Calculated properties

CdZnTeSe (I212121) was studied in r2SCAN+rVV10 and r2SCAN, where its strongest infrared line equals 189 cm-1, its strongest infrared line's intensity equals 95.8 km/mol, its total infrared intensity equals 617 km/mol and its highest polar longitudinal frequency equals 218 cm-1. Within r2SCAN and HSE06, Cu4O(AsO4)2 (P-1, #2) is found to have a strongest infrared line of 724 cm-1, a strongest infrared line's intensity of 1059 km/mol, a total infrared intensity of 8273 km/mol and a highest polar longitudinal frequency of 919 cm-1. NaY2OsO6 (P2_1/c, #14) was studied in PBEsol+U, where its strongest infrared line equals 410 cm-1, its strongest infrared line's intensity equals 1109 km/mol, its total infrared intensity equals 8594 km/mol and its highest polar longitudinal frequency equals 700 cm-1. Within r2SCAN meta-GGA, olivine-type NaTmGeO4 is found to have a strongest infrared line of 650 cm-1, a strongest infrared line's intensity of 524 km/mol, a total infrared intensity of 3902 km/mol and a highest polar longitudinal frequency of 863 cm-1. Within r2SCAN meta-GGA, tetragonal MgF2 is found to have a strongest infrared line of 461 cm-1, a strongest infrared line's intensity of 324 km/mol, a total infrared intensity of 804 km/mol and a highest polar longitudinal frequency of 623 cm-1. Within r2SCAN+rVV10 and HSE06, C16H14FeN6S4 (P-1) is found to have a strongest infrared line of 3331 cm-1, a strongest infrared line's intensity of 3337 km/mol, a total infrared intensity of 12269 km/mol and a highest polar longitudinal frequency of 3347 cm-1. K2AuP (Cmcm) was studied in r2SCAN+rVV10 and r2SCAN, where its strongest infrared line equals 256 cm-1, its strongest infrared line's intensity equals 219 km/mol, its total infrared intensity equals 695 km/mol and its highest polar longitudinal frequency equals 322 cm-1. Within r2SCAN+rVV10 and r2SCAN, SrCaZnSbAs (Cmc21) is found to have a strongest infrared line of 178 cm-1, a strongest infrared line's intensity of 401 km/mol, a total infrared intensity of 1269 km/mol and a highest polar longitudinal frequency of 236 cm-1. Within r2SCAN meta-GGA, Sr6TiO8 (Fm-3m, #225) is found to have a strongest infrared line of 210 cm-1, a strongest infrared line's intensity of 4167 km/mol, a total infrared intensity of 11445 km/mol and a highest polar longitudinal frequency of 540 cm-1. Within r2SCAN meta-GGA, AgMoO3F (P2_1/m, #11) is found to have a strongest infrared line of 539 cm-1, a strongest infrared line's intensity of 2051 km/mol, a total infrared intensity of 5268 km/mol and a highest polar longitudinal frequency of 1012 cm-1. Within r2SCAN+U and HSE06, FeVO4 (Cmcm) is found to have a strongest infrared line of 643 cm-1, a strongest infrared line's intensity of 1962 km/mol, a total infrared intensity of 7350 km/mol and a highest polar longitudinal frequency of 1014 cm-1. Zn2GeO4 (R-3, #148) was studied in r2SCAN meta-GGA, where its strongest infrared line equals 725 cm-1, its strongest infrared line's intensity equals 813 km/mol, its total infrared intensity equals 3627 km/mol and its highest polar longitudinal frequency equals 814 cm-1.